When CrNi2Cu (P4/mmm) is calculated with r2SCAN meta-GGA, the elastic modulus c11 is 305 GPa, the elastic modulus c12 is 70.0 GPa, the elastic modulus c13 is 150 GPa, the elastic modulus c33 is 271 GPa, the elastic modulus c44 is 139 GPa and the elastic modulus c66 is 54.5 GPa. When RbCe(SO4)2·H2O (P21/c) is calculated with r2SCAN+U, the elastic modulus c11 is 79.0 GPa, the elastic modulus c12 is 26.6 GPa, the elastic modulus c13 is 31.8 GPa, the elastic modulus c22 is 35.9 GPa, the elastic modulus c23 is 18.0 GPa and the elastic modulus c33 is 76.1 GPa. When potassium yttrium tetrafluoride (P3₁, no. 144) is calculated with r2SCAN meta-GGA, the elastic modulus c11 is 95.4 GPa, the elastic modulus c12 is 36.3 GPa, the elastic modulus c13 is 34.3 GPa, the elastic modulus c33 is 94.0 GPa, the elastic modulus c44 is 22.4 GPa and the elastic modulus c14 is 4.1 GPa. We ran r2SCAN meta-GGA on B19 MoIr (Pmma) and found that its elastic modulus c11 is 628 GPa, its elastic modulus c12 is 182 GPa, its elastic modulus c13 is 218 GPa, its elastic modulus c22 is 641 GPa, its elastic modulus c23 is 169 GPa and its elastic modulus c33 is 585 GPa. We ran r2SCAN+rVV10 on BaGaN (Pmma, no. 51) and found that its elastic modulus c11 is 184 GPa, its elastic modulus c12 is 4.8 GPa, its elastic modulus c13 is 18.4 GPa, its elastic modulus c22 is 73.5 GPa, its elastic modulus c23 is 17.5 GPa and its elastic modulus c33 is 75.2 GPa. When delta-holmium(III) sulfide is calculated with r2SCAN meta-GGA, the elastic modulus c11 is 140 GPa, the elastic modulus c12 is 44.2 GPa, the elastic modulus c13 is 58.4 GPa, the elastic modulus c22 is 126 GPa, the elastic modulus c23 is 45.5 GPa and the elastic modulus c33 is 111 GPa. When SrGa₂Al (Pnma, no. 62) is calculated with r2SCAN meta-GGA, the elastic modulus c11 is 110 GPa, the elastic modulus c12 is 29.2 GPa, the elastic modulus c13 is 25.3 GPa, the elastic modulus c22 is 113 GPa, the elastic modulus c23 is 18.5 GPa and the elastic modulus c33 is 136 GPa. When Ca13Pd2 (P-1) is calculated with r2SCAN meta-GGA, the elastic modulus c44 is 12.9 GPa, the elastic modulus c55 is 10.7 GPa, the elastic modulus c66 is 10.0 GPa, the elastic modulus c14 is 1.4 GPa, the elastic modulus c15 is -1.8 GPa and the elastic modulus c16 is 2.4 GPa. We ran r2SCAN+U on GaTiV₂O₆ (R3, no. 146) and found that its elastic modulus c11 is 322 GPa, its elastic modulus c12 is 162 GPa, its elastic modulus c13 is 148 GPa, its elastic modulus c33 is 312 GPa, its elastic modulus c44 is 69.2 GPa and its elastic modulus c14 is 11.0 GPa. When Ba₃Ag₂Te₄ (C2/m, no. 12) is calculated with r2SCAN+rVV10, the elastic modulus c11 is 48.5 GPa, the elastic modulus c12 is 27.0 GPa, the elastic modulus c13 is 27.0 GPa, the elastic modulus c22 is 64.4 GPa, the elastic modulus c23 is 15.8 GPa and the elastic modulus c33 is 68.4 GPa. When Cr₂Rh₃Zn (Pmmm, no. 47) is calculated with r2SCAN meta-GGA, the elastic modulus c11 is 314 GPa, the elastic modulus c12 is 172 GPa, the elastic modulus c13 is 78.3 GPa, the elastic modulus c22 is 241 GPa, the elastic modulus c23 is 178 GPa and the elastic modulus c33 is 307 GPa. When BaEr₂Si₃O₁₀ (P2₁/m, no. 11) is calculated with r2SCAN meta-GGA, the elastic modulus c11 is 169 GPa, the elastic modulus c12 is 74.7 GPa, the elastic modulus c13 is 76.8 GPa, the elastic modulus c22 is 144 GPa, the elastic modulus c23 is 61.9 GPa and the elastic modulus c33 is 236 GPa. When Ba₃Zn₂As₂P₂ (C2/m, no. 12) is calculated with r2SCAN+rVV10, the elastic modulus c44 is 39.0 GPa, the elastic modulus c55 is 30.8 GPa, the elastic modulus c66 is 28.6 GPa, the elastic modulus c15 is 4.8 GPa, the elastic modulus c25 is 2.2 GPa and the elastic modulus c35 is 5.2 GPa. When K₃In(IO₃)₆ (P-1, no. 2) is calculated with r2SCAN meta-GGA, the elastic modulus c45 is 4.4 GPa, the elastic modulus c46 is -4.5 GPa and the elastic modulus c56 is -1.2 GPa. We ran r2SCAN+rVV10 on C₁₅H₈ClNO₂ (P-1, no. 2) and found that its elastic modulus c45 is -4.0 GPa, its elastic modulus c46 is 3.9 GPa and its elastic modulus c56 is -7.2 GPa. When TiVO4 (I41md) is calculated with r2SCAN+U, the elastic modulus c11 is 504 GPa, the elastic modulus c12 is 65.9 GPa, the elastic modulus c13 is 185 GPa, the elastic modulus c33 is 426 GPa, the elastic modulus c44 is 127 GPa and the elastic modulus c66 is 56.7 GPa. We ran r2SCAN meta-GGA on La₄Zn₃Si₅ (P-6m2, no. 187) and found that its elastic modulus c11 is 167 GPa, its elastic modulus c12 is 49.8 GPa, its elastic modulus c13 is 44.5 GPa, its elastic modulus c33 is 130 GPa and its elastic modulus c44 is 63.4 GPa. We ran r2SCAN+rVV10 on Na₂Mg(SO₃)₂·2H₂O (P-1, no. 2) and found that its elastic modulus c45 is 2.4 GPa, its elastic modulus c46 is 0.8 GPa and its elastic modulus c56 is -1.4 GPa. We ran r2SCAN+rVV10 on CuSn(NH3)2(OH)6 (P-1) and found that its elastic modulus c24 is 8.3 GPa, its elastic modulus c25 is -5.2 GPa, its elastic modulus c26 is -1.3 GPa, its elastic modulus c34 is -5.9 GPa, its elastic modulus c35 is 14.0 GPa and its elastic modulus c36 is -4.2 GPa. We ran r2SCAN meta-GGA on U₃O₈(OH)₂ (P-1, no. 2) and found that its elastic modulus c45 is -6.0 GPa, its elastic modulus c46 is 0.3 GPa and its elastic modulus c56 is -20.5 GPa. When CrV₂S₄ (C2/m, no. 12) is calculated with r2SCAN meta-GGA, the elastic modulus c11 is 165 GPa, the elastic modulus c12 is 43.6 GPa, the elastic modulus c13 is 41.1 GPa, the elastic modulus c22 is 148 GPa, the elastic modulus c23 is 50.0 GPa and the elastic modulus c33 is 173 GPa. When Ag₅Al₆ (Cm, no. 8) is calculated with r2SCAN meta-GGA, the elastic modulus c11 is 127 GPa, the elastic modulus c12 is 83.4 GPa, the elastic modulus c13 is 89.9 GPa, the elastic modulus c22 is 143 GPa, the elastic modulus c23 is 75.7 GPa and the elastic modulus c33 is 132 GPa. When Ca₂ZrVO₆ (P2₁/c, no. 14) is calculated with r2SCAN+U, the elastic modulus c11 is 282 GPa, the elastic modulus c12 is 145 GPa, the elastic modulus c13 is 98.5 GPa, the elastic modulus c22 is 302 GPa, the elastic modulus c23 is 101 GPa and the elastic modulus c33 is 319 GPa. We ran r2SCAN meta-GGA on Sr₃Ir₂Zn₄ (C2/m, no. 12) and found that its elastic modulus c46 is -3.4 GPa.